Relaxed structures from a DFT study of La on Si's site near the interface of SiO2 on Si(001) (model 3)

They can include metastable forms and reference structures, such as a clean host or a free molecule. Learned potentials proposed many of the starting structures, and made any amorphous part.

A periodic cell (H6LaO69Si132, charge -1), relaxed in HSE06:
208
Lattice="10.8886 0 0 0 10.8886 0 0.5359 0.1607 30.0152" pbc="T T T"
H 2.041 2.365 0.022
O 2.672 8.113 0.343
O 8.333 2.859 0.433
Si 4.389 4.178 0.618
Si 1.492 7.065 0.726
Si 3.796 9.269 0.682
Si 1.337 1.35 0.802
Si 7.447 7.452 0.832
Si 9.122 9.208 0.83
Si 7.254 1.698 0.873
Si 9.488 3.882 0.934
Si 2.756 5.395 1.883
Si 8.325 5.606 2.047
Si 5.526 8.238 1.975
Si 2.785 0.016 2.065
Si 5.629 2.857 2.106
Si 10.902 8.257 2.088
Si 8.251 0.037 2.182
Si 0.045 2.644 2.25
Si 4.179 6.772 3.284
Si 4.196 1.423 3.361
Si 1.478 4.096 3.399
Si 6.954 4.228 3.442
Si 1.414 9.591 3.442
Si 6.796 9.593 3.444
Si 9.664 6.85 3.49
Si 9.61 1.306 3.587
Si 2.827 8.164 4.677
Si 5.5 0.078 4.794
Si 2.84 2.752 4.753
Si 8.258 2.783 4.793
Si 0.141 5.46 4.786
Si 5.521 5.51 4.763
Si 8.22 8.217 4.76
Si 0.11 10.882 4.888
Si 1.481 1.401 6.143
Si 6.889 1.421 6.135
Si 4.192 4.118 6.112
Si 9.652 4.106 6.134
Si 1.5 6.835 6.108
Si 6.883 6.857 6.129
Si 4.147 9.544 6.087
Si 9.59 9.529 6.161
Si 8.25 0.043 7.485
Si 10.998 2.742 7.494
Si 5.538 2.768 7.48
Si 2.839 5.474 7.476
Si 8.265 5.471 7.45
Si 5.523 8.219 7.471
Si 10.988 8.166 7.458
Si 2.815 10.901 7.47
Si 4.178 1.39 8.802
Si 9.626 1.382 8.849
Si 1.482 4.1 8.826
Si 6.921 4.112 8.823
Si 4.192 6.839 8.841
Si 9.639 6.805 8.808
Si 1.443 9.54 8.813
Si 6.882 9.574 8.832
Si 8.262 8.171 10.128
Si 5.521 0.062 10.17
Si 2.845 2.739 10.177
Si 8.262 2.75 10.196
Si 10.996 5.442 10.16
Si 5.57 5.467 10.176
Si 2.808 8.2 10.177
Si 10.989 10.89 10.182
Si 1.49 1.361 11.514
Si 6.86 1.413 11.547
Si 4.226 4.096 11.534
Si 9.65 4.099 11.537
Si 1.474 6.785 11.509
Si 6.937 6.821 11.525
Si 9.603 9.508 11.495
Si 4.159 9.599 11.513
Si 11.027 2.716 12.842
Si 10.943 8.098 12.821
Si 5.544 8.223 12.787
Si 8.198 10.858 12.804
Si 2.88 5.461 12.867
Si 8.295 5.456 12.904
Si 2.824 10.928 12.934
Si 5.544 2.778 12.978
Si 9.582 1.327 14.067
Si 1.417 9.441 14.12
Si 1.536 4.06 14.187
Si 4.245 6.898 14.176
Si 6.855 9.522 14.209
Si 6.948 4.162 14.328
Si 9.646 6.788 14.296
Si 4.184 1.4 14.355
Si 10.867 10.753 15.368
Si 8.35 2.68 15.526
Si 2.801 8.179 15.513
Si 11.083 5.387 15.551
Si 5.727 5.765 15.604
Si 8.231 8.187 15.571
Si 5.551 10.872 15.641
Si 3.028 2.98 15.692
O 1.053 0.827 16.142
Si 10.113 3.633 16.741
Si 4.187 4.625 16.812
Si 9.367 9.736 16.837
Si 7.231 1.115 16.873
Si 1.769 6.553 16.852
Si 4.008 9.601 16.907
Si 0.833 2.014 17.216
O 2.34 2.614 17.185
Si 6.891 7.126 17.167
O 2.99 5.6 17.384
O 8.327 10.89 17.378
H 3.109 10.542 17.627
O 4.963 3.956 18.072
H 9.784 4.018 18.125
O 9.958 8.956 18.147
O 6.652 1.907 18.171
O 1.046 7.186 18.162
Si 5.429 8.533 18.396
O 0.36 1.323 18.59
O 7.543 4.349 18.635
Si 6.268 3.349 18.787
Si 7.958 5.912 18.92
O 9.525 6.401 18.85
Si 10.573 7.647 18.882
O 6.035 9.838 19.21
O 4.925 7.512 19.583
Si 10.935 1.294 20.165
O 5.844 3.128 20.316
O 10.981 8.12 20.37
O 9.335 1.252 20.465
O 7.574 6.086 20.475
O 4.635 0.813 20.64
Si 5.669 10.465 20.668
O 0.655 10.778 20.716
O 0.67 2.633 20.79
O 3.253 3.003 20.909
Si 4.697 2.351 21.153
Si 4.736 7.706 21.192
O 7.021 0.157 21.312
Si 10.85 9.432 21.307
O 1.673 5.003 21.522
O 3.224 7.243 21.511
O 4.979 9.275 21.524
O 9.264 9.724 21.479
Si 8.592 0.306 21.561
Si 1.841 3.376 21.612
Si 7.125 5.95 22.016
O 5.788 6.865 22.084
Si 2.473 6.115 22.392
O 6.8 4.462 22.536
O 5.11 2.472 22.71
O 0.639 9.149 22.723
O 8.36 6.438 22.928
O 8.848 0.935 23.015
O 1.71 2.809 23.11
O 3.61 5.311 23.199
O 1.52 6.821 23.473
Si 6.106 3.425 23.566
H 2.101 3.271 23.857
Si 0.715 8.127 23.963
O 7.185 2.497 24.303
Si 8.106 1.182 24.426
Si 8.714 6.961 24.413
O 10.161 7.633 24.43
O 5.325 4.251 24.716
O 7.617 8.091 24.687
Si 3.99 5.155 24.764
O 7.203 10.767 24.777
O 1.401 8.892 25.178
O 2.714 4.332 25.357
O 4.221 6.62 25.395
O 9.257 1.498 25.511
O 8.693 5.758 25.497
Si 7.087 9.319 25.572
O 5.462 9.002 25.761
H 2.836 10.807 25.97
O 0.631 2.861 26.124
Si 4.573 7.817 26.44
Si 2.134 9.602 26.428
Si 10.072 2.312 26.641
Si 1.868 3.778 26.629
O 9.221 3.636 27.049
Si 8.801 5.206 27.02
O 3.213 8.508 26.97
O 7.726 9.521 26.986
O 5.293 2.021 27.21
O 4.827 4.653 27.438
O 1.357 5.067 27.443
O 2.844 2.905 27.548
O 1.044 10.023 27.545
O 7.37 5.375 27.726
O 5.403 7.165 27.672
O 10.315 1.251 27.843
Si 4.424 3.124 27.894
O 9.901 6.079 27.854
La 6.253 11.015 27.975
Si 5.851 5.687 28.149
Si 11.279 5.638 28.595
Si 11.032 10.878 28.583
O 9.979 9.876 29.303
O 4.792 10.061 29.329
O 1.183 6.803 29.385
H 7.744 7.326 29.415
O 4.53 3.203 29.527
O 7.305 1.133 29.58
O 10.918 4.477 29.653
O 1.053 0.551 29.784
O 5.712 5.511 29.765

A periodic cell (H6LaO69Si132, net moment 1 μB), relaxed in HSE06:
208
Lattice="10.8886 0 0 0 10.8886 0 0.5359 0.1607 30.0152" pbc="T T T"
O 2.663 8.123 0.357
O 8.338 2.852 0.454
Si 4.395 4.171 0.594
Si 1.485 7.069 0.706
Si 3.796 9.276 0.671
Si 1.33 1.345 0.772
Si 7.433 7.445 0.809
Si 9.104 9.201 0.796
Si 7.256 1.694 0.854
Si 9.493 3.89 0.927
Si 2.764 5.398 1.894
Si 8.314 5.61 2.047
Si 5.525 8.235 1.976
Si 2.78 0.028 2.06
Si 5.619 2.852 2.123
Si 10.887 8.264 2.09
Si 8.255 0.019 2.198
Si 0.062 2.647 2.241
Si 4.176 6.778 3.28
Si 4.19 1.417 3.365
Si 1.479 4.101 3.398
Si 6.949 4.229 3.435
Si 1.411 9.596 3.425
Si 6.791 9.586 3.449
Si 9.656 6.852 3.488
Si 9.609 1.323 3.568
Si 2.821 8.169 4.685
Si 5.498 0.077 4.804
Si 2.837 2.755 4.763
Si 8.255 2.789 4.803
Si 0.138 5.464 4.789
Si 5.515 5.515 4.771
Si 8.218 8.215 4.774
Si 0.104 10.882 4.886
Si 1.474 1.401 6.142
Si 6.888 1.421 6.138
Si 4.189 4.121 6.116
Si 9.651 4.111 6.138
Si 1.495 6.837 6.109
Si 6.88 6.856 6.136
Si 4.144 9.545 6.092
Si 9.587 9.534 6.163
Si 8.248 0.046 7.495
Si 10.994 2.744 7.502
Si 5.538 2.771 7.488
Si 2.835 5.478 7.485
Si 8.264 5.471 7.462
Si 5.517 8.219 7.481
Si 10.988 8.17 7.467
Si 2.81 10.902 7.477
Si 4.174 1.393 8.805
Si 1.479 4.101 8.832
Si 6.919 4.113 8.831
Si 4.189 6.84 8.849
Si 9.636 6.809 8.814
Si 1.442 9.542 8.821
Si 6.879 9.574 8.837
Si 9.624 1.384 8.856
Si 8.259 8.173 10.137
Si 5.517 0.064 10.175
Si 2.844 2.741 10.186
Si 8.26 2.751 10.206
Si 10.994 5.445 10.167
Si 5.568 5.468 10.185
Si 2.806 8.201 10.187
Si 10.987 10.892 10.191
Si 1.489 1.363 11.521
Si 4.224 4.097 11.541
Si 9.648 4.102 11.545
Si 1.473 6.786 11.516
Si 6.936 6.822 11.532
Si 9.601 9.509 11.502
Si 4.158 9.601 11.52
Si 6.856 1.414 11.553
Si 11.025 2.718 12.85
Si 10.941 8.098 12.828
Si 5.543 8.225 12.794
Si 8.194 10.859 12.809
Si 2.878 5.462 12.876
Si 8.294 5.458 12.912
Si 2.822 10.93 12.942
Si 5.543 2.78 12.986
Si 9.578 1.329 14.071
Si 1.417 9.441 14.125
Si 1.535 4.061 14.194
Si 4.244 6.899 14.182
Si 6.855 9.524 14.216
Si 6.947 4.164 14.335
Si 9.645 6.789 14.303
Si 4.183 1.401 14.361
Si 10.867 10.755 15.371
Si 8.351 2.682 15.533
Si 2.801 8.181 15.519
Si 11.082 5.388 15.558
Si 5.727 5.767 15.609
Si 8.233 8.191 15.577
Si 5.55 10.873 15.647
Si 3.028 2.981 15.7
O 1.056 0.839 16.125
Si 10.114 3.634 16.748
Si 4.188 4.626 16.82
Si 9.37 9.74 16.845
Si 7.23 1.116 16.878
Si 1.769 6.555 16.859
Si 4.007 9.603 16.913
Si 0.833 2.011 17.217
O 2.341 2.613 17.19
Si 6.892 7.128 17.17
O 2.99 5.602 17.387
O 8.326 10.891 17.379
H 3.103 10.545 17.626
O 4.964 3.959 18.077
H 9.786 4.02 18.131
O 6.65 1.909 18.173
O 1.046 7.189 18.165
O 9.959 8.957 18.151
Si 5.43 8.536 18.401
O 0.354 1.303 18.578
O 7.546 4.349 18.628
Si 6.271 3.351 18.792
Si 7.961 5.91 18.92
O 9.525 6.402 18.851
Si 10.573 7.649 18.889
O 6.036 9.843 19.208
O 4.928 7.514 19.585
Si 10.937 1.292 20.157
O 5.851 3.131 20.32
O 10.983 8.121 20.375
O 9.338 1.257 20.464
O 7.568 6.084 20.472
O 4.635 0.816 20.639
Si 5.671 10.47 20.668
O 0.658 10.781 20.718
O 0.676 2.639 20.76
O 3.259 3.011 20.904
Si 4.699 2.354 21.152
Si 4.738 7.71 21.193
O 7.022 0.164 21.311
Si 10.85 9.436 21.308
O 1.675 5.01 21.505
O 3.223 7.254 21.511
O 4.986 9.278 21.526
O 9.265 9.729 21.478
Si 8.593 0.31 21.557
Si 1.84 3.382 21.593
Si 7.124 5.95 22.012
O 5.788 6.866 22.086
Si 2.47 6.12 22.38
O 6.805 4.465 22.543
O 5.109 2.473 22.711
O 0.635 9.153 22.728
O 8.364 6.442 22.918
O 8.847 0.937 23.014
O 1.694 2.816 23.091
O 3.608 5.317 23.19
O 1.513 6.816 23.465
Si 6.106 3.425 23.566
H 2.098 3.273 23.833
Si 0.713 8.123 23.957
O 7.18 2.495 24.312
Si 8.104 1.183 24.422
Si 8.718 6.956 24.402
O 10.16 7.633 24.437
O 5.323 4.253 24.716
Si 3.991 5.161 24.749
O 7.613 8.078 24.692
O 7.207 10.765 24.785
O 1.405 8.878 25.179
O 2.716 4.34 25.351
O 4.227 6.621 25.395
O 9.253 1.495 25.516
O 8.693 5.747 25.486
Si 7.096 9.312 25.567
O 5.469 9.008 25.775
H 2.833 10.806 25.968
O 0.633 2.86 26.116
Si 4.575 7.817 26.438
Si 2.136 9.595 26.42
Si 10.075 2.313 26.632
Si 1.872 3.775 26.613
Si 8.803 5.204 27.006
O 3.218 8.511 26.976
O 7.731 9.515 26.987
O 9.228 3.636 27.056
O 5.309 2.024 27.213
O 4.828 4.652 27.442
O 1.364 5.056 27.445
O 2.849 2.898 27.531
O 1.049 10.015 27.547
O 7.376 5.375 27.726
O 5.402 7.166 27.678
O 10.323 1.258 27.844
O 9.902 6.083 27.843
Si 4.425 3.123 27.88
La 6.251 11.005 27.938
Si 5.857 5.688 28.138
Si 11.278 5.64 28.575
Si 11.026 10.872 28.567
O 9.959 9.871 29.281
O 4.799 10.065 29.326
O 1.183 6.806 29.373
H 7.725 7.317 29.395
O 4.518 3.197 29.522
O 7.304 1.115 29.582
O 10.912 4.491 29.651
O 1.026 0.519 29.803
O 5.722 5.504 29.762
H 2.554 2.508 29.979

A periodic cell (H12LaO138Si265, charge -1), relaxed in HSE06:
416
Lattice="10.8886 10.8886 0 -10.8886 10.8886 0 0.5359 0.1607 30.0152" pbc="T T T"
O 2.793 8.209 0.175
O -2.574 2.722 0.268
O 2.724 18.97 0.337
O -2.523 13.708 0.437
Si 1.627 7.125 0.626
Si 3.926 9.319 0.638
Si -6.444 15.051 0.605
Si -7.043 9.243 0.662
Si 4.393 14.991 0.659
Si 1.562 17.907 0.716
Si -1.449 3.792 0.829
Si -3.44 7.398 0.821
Si -1.76 9.148 0.809
Si -9.519 12.194 0.76
Si 1.284 12.196 0.761
Si 7.24 12.469 0.776
Si -3.4 18.291 0.81
Si -1.718 20.03 0.783
Si -3.597 12.544 0.882
Si -1.381 14.732 0.963
Si 2.816 5.42 1.834
Si 2.807 16.261 1.912
Si -2.56 5.527 1.994
Si -5.333 8.212 1.979
Si 0.079 8.232 2.01
Si 5.582 8.214 1.95
Si -8.061 10.885 2.037
Si 2.825 10.92 1.997
Si 8.293 10.868 2.115
Si -5.227 13.713 2.098
Si 5.673 13.659 2.08
Si -2.543 16.458 2.055
Si 0.058 19.101 2.058
Si 0.057 2.627 2.166
Si -2.594 10.879 2.178
Si 0.077 13.502 2.269
Si 1.492 4.097 3.319
Si -6.671 6.753 3.292
Si 4.217 6.765 3.261
Si -6.664 12.288 3.344
Si -3.907 4.172 3.415
Si -1.174 6.796 3.402
Si -9.44 9.566 3.406
Si -4.059 9.566 3.439
Si 1.457 9.576 3.38
Si 6.839 9.575 3.419
Si 4.227 12.273 3.35
Si 1.514 14.955 3.402
Si -3.914 15.084 3.441
Si 9.637 12.178 3.52
Si -1.189 17.712 3.473
Si -1.246 12.155 3.589
Si 2.859 8.154 4.649
Si 0.17 5.435 4.745
Si -5.333 5.467 4.747
Si 5.55 5.496 4.749
Si -8.037 8.145 4.67
Si -2.616 8.17 4.711
Si -8.04 13.634 4.702
Si -2.63 19.084 4.745
Si -2.595 2.746 4.769
Si -5.361 10.943 4.782
Si 5.534 10.933 4.782
Si -2.601 13.642 4.789
Si 2.877 13.611 4.751
Si 0.171 16.325 4.78
Si 0.128 21.748 4.839
Si 0.161 10.848 4.865
Si -1.203 4.08 6.104
Si -3.959 6.822 6.097
Si 1.525 6.813 6.073
Si 6.913 6.84 6.114
Si -6.714 9.525 6.073
Si -1.257 9.489 6.128
Si 4.178 9.518 6.075
Si -9.392 12.275 6.099
Si -3.975 12.285 6.125
Si 1.516 12.257 6.134
Si 6.921 12.285 6.12
Si -6.685 14.99 6.08
Si -1.208 14.969 6.125
Si 4.226 14.98 6.109
Si 1.527 17.702 6.099
Si -1.267 20.406 6.142
Si -2.588 5.44 7.436
Si 0.133 8.137 7.444
Si -5.33 8.19 7.444
Si -8.056 10.888 7.443
Si -2.596 16.339 7.439
Si 0.127 19.039 7.447
Si 0.137 2.72 7.475
Si 2.862 5.458 7.458
Si 5.552 8.196 7.465
Si -2.603 10.899 7.459
Si 2.85 10.875 7.467
Si 8.28 10.91 7.477
Si -5.333 13.641 7.457
Si 0.141 13.606 7.484
Si 5.575 13.632 7.476
Si 2.869 16.342 7.47
Si 1.505 4.082 8.81
Si -1.219 6.779 8.797
Si 4.215 6.818 8.83
Si -3.977 9.549 8.809
Si 1.472 9.514 8.804
Si 6.909 9.555 8.825
Si -1.238 12.245 8.832
Si -6.693 12.263 8.779
Si 4.21 12.256 8.796
Si 9.653 12.256 8.839
Si -3.949 14.982 8.805
Si 1.509 14.968 8.818
Si 6.954 14.981 8.819
Si -1.225 17.678 8.796
Si 4.224 17.711 8.828
Si 1.47 20.416 8.799
Si -2.601 8.148 10.115
Si -5.346 10.932 10.148
Si -2.601 19.042 10.124
Si 0.138 5.422 10.16
Si 2.835 8.178 10.178
Si 0.126 10.869 10.173
Si 5.549 10.931 10.172
Si -8.019 13.612 10.167
Si -2.606 13.619 10.182
Si 2.874 13.609 10.171
Si 8.291 13.62 10.201
Si -5.294 16.337 10.17
Si 0.132 16.314 10.153
Si 5.599 16.342 10.172
Si 2.835 19.073 10.169
Si 0.128 21.763 10.176
Si -1.211 4.085 11.542
Si -3.926 6.81 11.524
Si 1.503 6.766 11.516
Si -1.265 9.489 11.483
Si 9.629 9.493 11.489
Si -6.705 9.587 11.505
Si 4.185 9.581 11.515
Si -9.372 12.236 11.509
Si 1.515 12.231 11.504
Si -4.015 12.287 11.533
Si -6.641 14.967 11.526
Si -1.22 14.972 11.527
Si 4.249 14.971 11.525
Si -3.927 17.692 11.518
Si 1.495 17.66 11.505
Si 6.884 12.284 11.553
Si 0.17 2.7 12.848
Si 0.073 8.085 12.82
Si -5.322 8.216 12.793
Si 5.573 8.205 12.792
Si -2.679 10.84 12.789
Si 8.227 10.838 12.809
Si 0.159 13.586 12.833
Si 0.075 18.975 12.826
Si -2.57 5.445 12.908
Si 2.914 5.44 12.88
Si -8.038 10.917 12.935
Si 2.844 10.914 12.933
Si -2.571 16.331 12.903
Si 2.898 16.33 12.868
Si -5.329 13.653 12.979
Si 5.561 13.658 12.98
Si -1.291 12.193 14.045
Si 1.434 9.43 14.117
Si 9.61 12.2 14.068
Si 1.442 20.321 14.12
Si 1.568 4.04 14.202
Si 4.281 6.881 14.188
Si -4.016 9.526 14.22
Si 6.887 9.499 14.219
Si 1.55 14.929 14.191
Si 4.261 17.772 14.17
Si -1.224 6.781 14.301
Si -3.922 15.039 14.324
Si 6.968 15.038 14.328
Si -1.229 17.668 14.304
Si -6.688 12.28 14.369
Si 4.194 12.285 14.354
Si -0.009 10.746 15.366
Si 10.894 10.743 15.379
Si 2.819 8.165 15.507
Si -2.512 13.551 15.502
Si 8.378 13.555 15.524
Si 2.824 19.057 15.514
Si 0.221 5.377 15.552
Si -5.151 5.751 15.607
Si 5.77 5.755 15.635
Si -2.64 8.19 15.583
Si 8.249 8.168 15.617
Si 5.578 10.87 15.623
Si 0.213 16.267 15.554
Si 3.051 2.966 15.731
Si -5.312 10.881 15.672
Si 3.025 13.848 15.717
O -9.81 11.722 16.135
O 1.05 11.758 16.097
Si -0.754 3.628 16.742
Si -0.785 14.531 16.744
Si 4.222 4.622 16.841
Si 4.195 15.502 16.821
Si 1.791 6.544 16.855
Si -6.867 9.597 16.911
Si 4.018 9.618 16.868
Si -1.506 9.742 16.858
Si 9.397 9.731 16.862
Si -3.625 12.032 16.898
Si 7.252 11.994 16.865
Si 1.784 17.438 16.855
Si 0.843 2.004 17.227
O 2.355 2.6 17.222
Si -3.997 7.127 17.169
Si 6.918 7.11 17.246
Si 0.814 12.901 17.219
O 2.327 13.495 17.213
O 3.012 5.594 17.393
O -2.544 10.899 17.399
O 8.346 10.884 17.384
O 3.003 16.485 17.391
H -7.78 10.534 17.62
H 3.115 10.56 17.583
H -1.091 4.016 18.124
O 4.969 14.839 18.086
O -5.866 14.889 18.111
H -1.193 14.925 18.104
O 1.055 7.181 18.157
O -0.919 8.955 18.166
O 6.659 12.786 18.157
O -4.133 12.886 18.191
O 1.064 18.08 18.163
O -0.899 19.863 18.188
Si -5.466 8.527 18.415
Si 5.39 8.521 18.363
O 0.335 1.293 18.582
O -3.333 4.336 18.627
O 0.309 12.145 18.552
O -1.358 6.392 18.845
Si 6.281 14.225 18.782
Si -2.924 5.903 18.904
Si -0.305 7.635 18.885
Si -4.578 14.287 18.863
O -3.333 15.334 18.892
O -1.326 17.321 18.942
Si -0.27 18.558 18.921
Si -2.897 16.894 19.129
O -4.879 9.837 19.239
O 6.03 9.786 19.211
O 4.768 7.517 19.51
O -5.978 7.502 19.597
Si 0.048 12.132 20.14
Si 0.033 1.273 20.161
O 5.868 13.987 20.312
O 0.105 8.085 20.381
O -5.052 14.003 20.362
O 0.177 19.028 20.4
O -3.328 6.084 20.454
O -1.535 12.105 20.52
O 9.326 12.087 20.487
O 4.667 11.664 20.643
Si -5.215 10.437 20.716
Si 5.665 10.398 20.671
O 0.679 10.739 20.695
O -10.198 10.79 20.735
O -6.236 11.684 20.739
O 0.707 13.48 20.704
O -3.147 17.176 20.72
O 0.648 2.621 20.77
O 3.286 13.855 20.94
O -7.644 13.856 20.968
Si 4.58 7.676 21.118
Si -6.163 7.675 21.207
Si -6.186 13.235 21.21
Si 4.732 13.2 21.151
Si -0.002 9.399 21.316
O 7.032 10.915 21.336
O -3.845 10.986 21.343
Si 0.032 20.33 21.347
O 1.662 15.862 21.419
O 1.627 4.962 21.523
O 3.068 7.251 21.482
O 4.923 9.217 21.5
O -1.584 9.688 21.524
O 3.206 18.12 21.532
Si 1.81 3.341 21.624
O -5.899 9.235 21.563
O 9.333 9.698 21.554
Si -2.278 11.146 21.605
Si 8.595 11.137 21.589
Si 1.84 14.238 21.56
Si -3.756 5.929 21.995
O 5.561 6.721 21.956
O -5.12 6.804 22.088
Si -3.86 16.989 22.172
Si 2.412 16.968 22.338
Si 2.399 6.09 22.389
O 6.844 15.322 22.524
O -3.934 15.436 22.631
O 0.705 9.134 22.727
O 5.18 13.301 22.704
O -5.724 13.431 22.745
O 0.744 20.057 22.756
O -2.51 6.427 22.89
O 8.788 11.803 23.036
O 1.644 2.775 23.12
O -2.063 11.754 23.075
O 1.629 13.704 23.063
O 3.566 5.316 23.187
O 3.523 16.127 23.151
O 1.403 17.625 23.405
O -3.141 17.821 23.362
O 1.441 6.757 23.493
Si 6.144 14.292 23.55
Si -4.702 14.365 23.59
H 2.032 14.149 23.812
H 2.071 3.213 23.861
Si 0.67 18.963 23.936
Si 0.712 8.111 23.969
O -3.674 13.384 24.34
O -0.847 18.596 24.266
Si -2.176 6.964 24.372
O -0.766 7.707 24.417
O 7.207 13.409 24.37
Si -2.806 12.03 24.478
Si 8.127 12.09 24.473
O -3.316 8.058 24.627
Si 3.984 5.143 24.735
O 5.307 15.114 24.662
O -5.52 15.209 24.702
Si 3.949 15.978 24.692
Si -2.296 18.099 24.715
O -3.735 10.744 24.866
O 7.235 10.807 24.914
O 1.429 8.819 25.205
O 1.352 19.564 25.245
O 2.759 4.257 25.332
O 2.726 15.128 25.35
O 4.161 17.431 25.342
O 4.149 6.592 25.42
O -2.165 5.751 25.454
O 9.335 12.377 25.496
Si -3.812 9.241 25.586
O -1.635 12.321 25.559
O -2.158 16.718 25.557
O 7.944 8.372 25.652
O 5.428 8.918 25.676
O -5.418 8.868 25.843
Si 6.892 9.582 25.915
H -8.029 10.609 25.87
H 2.832 10.764 25.97
O 0.728 2.776 26.145
O 0.698 13.614 26.167
Si 4.561 7.773 26.447
Si -8.744 9.451 26.419
Si 2.143 9.56 26.446
Si -6.33 7.664 26.452
Si -0.739 2.279 26.638
Si 1.97 3.69 26.629
Si 1.977 14.487 26.634
Si -0.788 13.137 26.66
O -1.562 3.632 27.011
Si -1.97 5.207 26.968
O -7.676 8.368 27.007
O 3.236 8.495 27.029
O -3.124 9.392 26.984
O -1.6 14.502 27.013
Si -1.995 16.078 27.037
O -5.433 12.883 27.229
O 4.947 4.612 27.427
O 6.91 10.217 27.416
O 3.049 13.538 27.382
O 5.22 15.051 27.441
O 2.984 2.814 27.497
O 1.488 4.964 27.48
O 1.087 20.863 27.527
O -5.561 6.836 27.616
O 5.469 7.134 27.637
O 1.054 9.99 27.563
O 1.547 15.708 27.587
O -0.833 6.091 27.734
O -0.535 1.207 27.842
O -3.361 5.373 27.756
O 5.315 12.34 27.756
O -3.401 16.266 27.796
O -0.805 16.891 27.807
O -0.572 12.099 27.889
Si -6.341 13.972 27.882
La -4.543 10.95 27.973
Si 4.514 13.715 28.039
Si 5.939 5.665 28.146
Si 5.97 16.333 28.121
Si 6.128 11.138 28.496
Si 0.486 5.612 28.554
Si 0.11 10.801 28.598
Si 11.07 10.821 28.564
Si 0.521 16.412 28.614
O 9.993 9.808 29.243
O 1.302 6.775 29.327
O -0.965 9.785 29.258
O -6.039 9.998 29.295
O 5.096 10.2 29.322
H -3.172 7.301 29.403
O 1.308 17.605 29.36
H -3.11 18.171 29.394
O 7.185 11.849 29.484
O -6.306 14.075 29.518
O -0.004 4.484 29.598
O -3.537 11.966 29.595
O 4.398 13.996 29.628
O 0.064 15.323 29.699
O 5.771 16.211 29.732
O 5.768 5.502 29.76
O -9.825 11.349 29.797
H 2.368 13.336 29.84
H 2.594 2.446 29.935
O 0.969 11.293 29.873
